First-principles data

- BaIr2Ga2 in Fddd, #70: DFT (r2SCAN) modulus of rigidity (G) 35 GPa, modulus of elasticity 94 GPa
- TaMo2 in Fd-3m, #227: derived from Eliashberg theory (on r2SCAN's linear response, with PBEsol's spin-orbit correction) depairing current density J_d of the defect-free crystal 161.8 MA/cm²
- YNiC2 in Amm2, #38: DFT (PBEsol) V/N 11.8 Å³ per atom
- Pr3Mg2Zn9 in Immm, #71: r2SCAN+rVV10 V/N 19.5 Å³ per atom
- strontium dialuminate (SrAl4O7) in C2/c, #15: r2SCAN0 net magnetic moment μ 0.00 μB per atom
- Ti2TlC in P63/mmc: DFT (r2SCAN) modulus of rigidity (G) 97 GPa, modulus of elasticity 234 GPa
- CaGe3Se4 in R3m, #160: r2SCAN+rVV10 crystal density 4.93 g/cm^3, decomposition energy (negative if stable) 53 meV/atom, cohesive energy per atom 3.86 eV per atom
- In2AlP3 in I-4m2, #119: DFT (r2SCAN) maximum directional lattice thermal conductivity at 300 K from the Boltzmann transport equation with r2SCAN 38.30 W/m·K